DFT results

crystal & case & functional & remark & result \\
\hline
the aqueous cleavage of the Ge-Se bond of GeH2(OH)-SeGeH3 (a cluster model of GeSe) by acid hydrolysis with H3O⁺ & 3 further explicit waters, etchant at 1 mol/L, an alternative to the lowest path found, associative path & PBE0-D3(BJ)/SMD//B3LYP-D4 & this method missed its lab check; a structure keeps a stray imaginary mode; probably too high, as the hydronium must stay beside the bond & ΔG‡ at 25 °C (maximum rise in G from the reactants or any prior minimum) 97.4 kJ mol⁻¹ \\
a bilayer of GaSe-type GaInS2 (S-Ga-In-S from the bottom) on HfSe2 sliding from AbC AccA to AbC BaaB stacking & sites lettered from the bottom, anions in capitals, strained to a common lattice & rev-vdW-DF2 & not checked against measurements & a 3.734 Å; change in the electrostatic potential discontinuity, top-side minus bottom-side vacuum -77.1 mV; switchable 2D polarization (half the absolute change in out-of-plane dipole moment per unit area) 0.342 pC/m \\